Q: What does r²SCAN ΔSCF on r²SCAN+rVV10 geometries give for a surface Zn atom (bonded to 4 O; 1.3 Å below the adsorbate-free surface's top heavy atom; one of 2 alike) beside reacted iPrOH (split into C3H7O (on Zn) and H (on O)) on hydroxylated wz-ZnO(0001) (5.6 μ-OH nm⁻²) (surface concentration Γ = 0.92 nm⁻²) (remark: the slab has an unscreened polarization field; the slab's own field lowers the top's lines by roughly 0.2 eV against the substrate's; its calibration, in a metal, may not carry over; other products may be lower)?
A: The core-level Zn 2p3/2 binding energy (from the vacuum level of the adsorbate-free surface, calibrated to one measured line) is 1024.71 eV.